Compound; Space group; System; Functional; Remark; Energy of formation [eV]
W2Mo2S3Se5; P3m1, no. 156; neutral Mo_W defect (site 1 of 2), 36-atom supercell, elemental reference states; rVV10; -; -0.3
Hf2Ta3C5; C2/m, no. 12; neutral Va_Hf defect, 30-atom supercell, elemental reference states; PET-OMat-S (machine-learned potential); -; 5.7
Pb2SSe; P4/mmm; neutral Se-on-Pb antisite (next to 4 S and 2 Se), 32-atom cell, from the pure elements; GGA-PBE; doubtful: it includes the strain energy of another functional's geometry; 2.7
PbF4 (lead tetrafluoride); I4/mmm, no. 139; neutral Va_F defect (1-fold site), 25-site supercell, μ_Pb at the Pb-rich limit; r2SCAN+rVV10; doubtful: it includes the strain energy of another functional's geometry; -0.5
InGaAl2O6; Cm, no. 8; neutral Va_O defect (next to 2 Al, 1 Ga and 1 In), 30-atom supercell, elemental reference states; vdW-DF2; doubtful: it includes the strain energy of another functional's geometry; 4.2
SrCu2O3; Cmmm; neutral Li interstitial, 36-atom cell, from the pure elements; WC; doubtful: it includes the strain energy of another functional's geometry; -1.7
MgCd3Zn4O8; P3m1, no. 156; neutral Va_O defect (next to 3 Cd and 1 Zn), 32-atom supercell, elemental reference states; SevenNet-l3i5 (machine-learned potential); -; 2.4
zinc-blende indium(III) phosphide; F-43m, no. 216; neutral Va_In defect, 32-site supercell, μ_P at the P-rich limit; GGA-PBE; -; 3.8
ScIn3N4; P4/mmm, no. 123; neutral Va_In defect (site 2 of 2), 32-atom supercell at -3% equibiaxial strain parallel to (001), pure elements as reservoirs; SevenNet-0 (machine-learned potential); -; 0.9
GaAl2As3; P3m1, no. 156; neutral Va_Al defect (site 1 of 2), biaxially strained by +1% in the (0001) plane ({111} in cubic notation), cell of 54 atoms, elemental reference states; PET-OMat-S+D3(BJ) (machine-learned potential); -; 3.7
Mg2GeSiO6; R3; neutral O vacancy (site 1 of 2), 40-atom cell, from the pure elements; MS2; doubtful: it includes the strain energy of another functional's geometry; 6.1
MoSiC2; R3m, no. 160; neutral Mo_i defect, 28-atom supercell, elemental reference states; LDA; doubtful: it includes the strain energy of another functional's geometry; 2.2
NiFe; Fmmm, no. 69; neutral Va_Ni defect (next to 7 Fe and 5 Ni), 32-site supercell, μ_Ni at the Ni-rich limit; r²SCAN; doubtful: it includes the strain energy of another functional's geometry; 1.5
CrNb3S6; P6322, no. 182; neutral Cr_Nb defect (site 2 of 2), 40-atom supercell, elemental reference states; GGA-PBEsol; -; 2.1
Al4GeO8; C2/m, no. 12; neutral Va_O defect (next to 2 Al and 1 Ge), 26-atom supercell, elemental reference states; r²SCAN; doubtful; 6.0
Ge3Si; P-1, no. 2; neutral Ge_i defect, 32-site supercell, μ_Ge at the Ge-rich limit; optB88-vdW; doubtful: it includes the strain energy of another functional's geometry; 4.4